Calculated properties

Compound	Case	Functional	Remark	Result
low-cristobalite SiO2(101) with 4.9 single silanol groups per square nanometre	reaction Hf-O-H* + ZnEt2 → Hf-O-ZnEt* + C2H6 (next cycle's ligand exchange; following O-H* + HfCl4 → O-HfCl3* + HCl and then O-HfCl3* + H2O → O-HfCl2(OH)* + HCl and then O-HfCl2(OH)* + H2O → O-HfCl(OH)2* + HCl and then O-HfCl(OH)2* + H2O → O-Hf(OH)3* + HCl; the grafted Hf is bonded to one O and one OH of the surface), in-plane supercell area 1.63 nm²	r2SCAN+rVV10	not checked against measurements	E_ads before reaction (negative = bound) -0.78 eV; overall reaction energy, from separated reactants to separated products -1.34 eV; reaction energy at the most stable site found, from separated reactants to separated products -1.42 eV; reaction energy excluding product desorption (separated reactants to adsorbed products) -1.64 eV; desorption energy of the gaseous product 0.30 eV
slab of Si(111) whose top-layer atoms are each capped with one H	etch step (*Si)GeH2F + HCl(g) → *SiH + GeH2ClF(g) (HCl breaking the last Ge-Si back bond), A_cell = 1.15 nm²	HSE06-D3(BJ)//r2SCAN+rVV10 with a CCSD(T) cluster correction	not checked against measurements	adsorption energy E_ads before reaction (negative = exothermic) -0.29 eV; energy of the separated products relative to the separated reactants -0.20 eV; final-state energy relative to the separated reactants (products still adsorbed) -0.42 eV; desorption energy of the gas-phase product 0.21 eV
otherwise hydrogen-covered germanium (110) surface	reaction AsCl3(g) → AsCl2* + Cl* (dissociative adsorption) at two bonded surface atoms (bare Ge and bare Ge), in-plane supercell area 1.36 nm²	RPBE//r2SCAN+rVV10	not checked against measurements	E_ads before reaction (negative = bound) 0.22 eV; reaction energy with the separated reactants as the zero of energy, to the product -0.89 eV
β-Si3N4(0001) surface with 6.0 NH2/nm² and 6.0 NH/nm²	reaction Hf-N-H* + AlMe3 → Hf-N-AlMe2* + CH4 (next cycle's ligand exchange; following N-H* + HfCl4 → N-HfCl3* + HCl and then N-HfCl3* + NH3 → N-HfCl2(NH2)* + HCl and then N-HfCl2(NH2)* + NH3 → N-HfCl(NH2)2* + HCl and then N-HfCl(NH2)2* + NH3 → N-Hf(NH2)3* + HCl; the grafted Hf is bonded to one N and two NH2 of the surface), in-plane supercell area 1.50 nm²	HSE06-D3(BJ)//r2SCAN+rVV10	not checked against measurements	E_ads before reaction (negative = bound) -1.96 eV; overall reaction energy, from separated reactants to separated products -2.31 eV; reaction energy at the most stable site found, from separated reactants to separated products -2.48 eV; reaction energy excluding product desorption (separated reactants to adsorbed products) -2.47 eV; desorption energy of the gaseous product 0.17 eV
clean amorphous Al2O3 surface	ligand transfer O* + NbF5 → O-NbF4* + F*, which hands F to a top Al atom (originally bonded to 3 O), 1.11 nm² slab cell	ωB97M-V//r2SCAN+rVV10	not checked against measurements; a ligand has nearly transferred in the adsorbed state; one patch of a glass that a learned potential made; other bonds change too	E_ads before reaction (negative = bound) -3.04 eV
otherwise hydrogen-covered silicon (110) surface	reaction SiH4(g) → SiH3* + H* (dissociative adsorption; SiH3 goes to the Ge atom and H to the Si atom) at two bonded surface atoms (bare Si and bare Ge), in-plane supercell area 1.25 nm²	HSE06-D3(BJ)//r2SCAN+rVV10	not checked against measurements	E_ads before reaction (negative = bound) -0.46 eV; reaction energy with the separated reactants as the zero of energy, to the product -2.16 eV
bare rutile-phase SnO2(110) slab	ligand transfer O* + SO2Cl2 → O-SO2Cl* + Cl*, which hands Cl to a top Sn atom (originally bonded to 5 O), 1.29 nm² slab cell	RPBE//r2SCAN+rVV10	not checked against measurements; sensitive to the slab's thickness	E_ads before reaction (negative = bound) 0.10 eV; reaction energy with the separated reactants as the zero of energy -0.93 eV; energy of reaction at the most stable site found, referenced to the separated reactants -1.23 eV
adsorbate-free Ir(111)	reaction H2O → OH* + H* (dissociative adsorption), in-plane supercell area 1.02 nm²	RPBE//r2SCAN+rVV10	not checked against measurements	E_ads before reaction (negative = bound) -0.03 eV; reaction energy with the separated reactants as the zero of energy, to the product 0.46 eV; reaction energy for the lowest-energy site found, from separated reactants to product 0.50 eV
bare c(4×4)β-reconstructed GaAs(001) surface	reaction SiH4(g) → SiH3* + H* (dissociative adsorption) at the two atoms of one dimer (bare As and bare As), central dimer of the block, 1.28 nm² surface cell	rev-vdW-DF2//r2SCAN+rVV10	not checked against measurements	E_ads before reaction (negative = bound) -0.22 eV
(01-12) GaF3 at the fivefold site	ligand transfer F* + AlCl(CH3)2 → CH3* + AlFCl(CH3), which hands CH3 to a top Ga atom (originally bonded to 5 F), 2.01 nm² slab cell	RPBE//r2SCAN+rVV10	not checked against measurements	E_ads before reaction (negative = bound) -1.06 eV; net reaction energy including product desorption, relative to the separated reactants -0.31 eV; E(adsorbed products) − E(separated reactants) -1.03 eV; product desorption energy 0.71 eV